Computed values

At the MS-PBEl level, the WYN3(010) surface in C2/m (thickness t = 7.1 Å) shows a calculated bandgap of 1.14 eV.
According to HSE06 hybrid DFT, N substituting for C (next to 3 Mn and 3 Ti) in MnTi3C2As2 in P3m1 (1 in 8) (remark: doubtful: it includes the strain energy of another functional's geometry) has a substitution energy of -1.36 eV.
At the DFT (PBEsol) level, a neutral tantalum vacancy (V_Ta) in CuTaGe in Pnma (supercell size: 24 atoms, reference: pure elements) shows a ΔE_f of 1.72 eV.
At the HSE06 hybrid DFT level, the Ni3CoFe2(11-20) surface in P-3m1 (thickness t = 3.7 Å) (remark: doubtful: it includes the strain energy of another functional's geometry) shows a surface formation energy of 1.65 J m-2.
According to HSE06 hybrid DFT, the ordered InP0.2As0.8(100) surface in Imm2 (thickness t = 4.3 Å) has an EA of 3.32 eV.
At the r²SCAN+D3(BJ)-ATM level, Zr2Hf in P6/mmm shows a heat of formation of -0.05 eV per atom.
At the r2SCAN meta-GGA level, ruthenium-site palladium (Pd_Ru) in L12 Ru3Nb in Pm-3m (site fraction 1/24) shows a lattice constant a of 3.873 Å, a ⟨d⟩ from the doped site to its 12 NNs of 2.761 Å and a volume change per atom of 0.154 %.
At the DFT (PBEsol) level, the (110) surface of Ti5Ru in P4/mmm (6.4 Å film) shows an E_vac − E_F of 4.25 eV.
At the DFT (PBEsol) level, orthorhombic AGS shows an effective mass of electrons of 0.14 mₑ.
At the r2SCAN meta-GGA level, manganese-site chromium (Cr_Mn) in MnSr2S2F2 in P-4m2 (site fraction 1/4) shows a net spin magnetisation per cell of 1 Bohr magnetons and a maximum local spin moment of 4.253 Bohr magnetons.
According to optB86b-vdW, the BeAs2(100) surface in P21/c (thickness t = 8.4 Å) has an EA of 4.06 eV.
According to SevenNet-0 (machine-learned potential), Ga5VTi4 in P4/mmm has an elastic modulus C44 of 59.66 GPa, a Poisson's ratio (Hill) of 0.392, a longitudinal wave velocity of the polycrystalline aggregate of 5.269 km/s, a transverse sound velocity v_t of the polycrystalline aggregate of 2.225 km/s and a Debye temperature from elastic wave velocities of 301.5 K.